Computed values

| Crystal | System | Method | Remark | Energy of the transition state relative to the gas-phase reactant [eV] |
|---|---|---|---|---|
| the reaction Ru(C2H5)Cp(CO)2* → RuCp(CO)2* + C2H5* on Ru(10-15) precovered with 8.9 O per nm² | 1.69 nm² cell | optB88-vdW//rev-vdW-DF2 | the same calculation in rev-vdW-DF2 missed its lab check on clean surfaces' barriers; the layer has a lower arrangement that the search missed; the program warned about an electronic state; the layer rearranges into a higher form than its reference, and a lower one may exist; the search may have missed a lower arrangement of the layer | -0.92 |